Calculated properties

According to PBEsol, monoclinic Hf₃N₆O₂SZr₃ in Cm has a harmonic average of the effective mass of holes over crystal directions of 0.652 m_0 and an energy relative to the composition-weighted average of HfZrN₂O and HfZrN₂S in their Cm forms of 60.41 meV atom⁻¹. According to rSCAN, anti-K2NiF4-type Ca₄OSb₂ has a harmonic average of the effective mass of holes over crystal directions of 0.291 m_0. At the rev-vdW-DF2 level, a two-dimensional structure of 2H-SSeW (3 layers thick) shows a harmonic average of the effective mass of holes over crystal directions of 1.200 m_0. According to PBEsol, monoclinic Nb₃O₁₀Sb in Cm (remark: doubtful) has a harmonic average of the effective mass of holes over crystal directions of 1.556 m_0. At the PBE level, monoclinic SeTe₅ in P2 (remark: doubtful: the gap is so narrow that the bands may be inverted) shows a harmonic average of the effective mass of holes over crystal directions of 0.155 m_0. At the r²SCAN level, CsRbH4P2O8 in Pm (remark: doubtful) shows a harmonic average of the effective mass of holes over crystal directions of 5.186 m_0. At the r²SCAN+rVV10 level, rhombohedral CrSiTe₃ in R-3 (remark: doubtful: the result may have an error that comes from the set-up or the analysis) shows a harmonic average of the effective mass of holes over crystal directions of 0.736 m_0. At the rVV10 level, rhombohedral Bi₂GeS₈Sb₂Sn in R3m shows a harmonic average of the effective mass of holes over crystal directions of 0.736 m_0 and a highest Gamma-point phonon wavenumber of the calculated cell of 257.0 cm⁻¹.